Calculated properties

Formula  Case  Theory  Remark  Result
Al₀.₇₆Zr₀.₁₉Ti₀.₀₅O₁.₆₂ glass  -  r2SCAN+rVV10  a learned potential made the glass; this method failed its lab check; its conductivities tend to be low  harmonic (Allen-Feldman) thermal conductivity at 100 K 0.507 W m-1 K-1; harmonic (Allen-Feldman) thermal conductivity at 150 K 0.790 W m-1 K-1; harmonic (Allen-Feldman) thermal conductivity at 200 K 1.01 W m-1 K-1; harmonic (Allen-Feldman) thermal conductivity at 250 K 1.17 W m-1 K-1; harmonic (Allen-Feldman) thermal conductivity at 400 K 1.45 W m-1 K-1; harmonic (Allen-Feldman) thermal conductivity at 500 K 1.54 W m-1 K-1
S-As glass (30 at.% As, balance S)  -  r2SCAN+rVV10  a learned potential made the glass; this method failed its lab check; its conductivities tend to be low  harmonic (Allen-Feldman) thermal conductivity at 100 K 0.150 W m-1 K-1; harmonic (Allen-Feldman) thermal conductivity at 150 K 0.164 W m-1 K-1; harmonic (Allen-Feldman) thermal conductivity at 200 K 0.171 W m-1 K-1; harmonic (Allen-Feldman) thermal conductivity at 250 K 0.175 W m-1 K-1; harmonic (Allen-Feldman) thermal conductivity at 400 K 0.180 W m-1 K-1; harmonic (Allen-Feldman) thermal conductivity at 500 K 0.181 W m-1 K-1
amorphous SrTiO3  Eu on Sr's site, mean over sites  HSE06  this method failed its lab check; a learned potential made the glass; the carrier often lies away from the defect  transition level ε(0/−) measured from the VBM 4.04 eV; transition level ε(0/−) measured down from the CBM 0.77 eV
Si-N-O glass (40 at.% N and 20 at.% O, balance Si)  F substituting for O, avg. over sites  HSE06  this method missed its lab check in oxides; a learned potential made the glass  vertical trap level above the valence band edge for q = 0 → +1 1.10 eV; vertical transition level (0 → +1), depth below the conduction band minimum 3.59 eV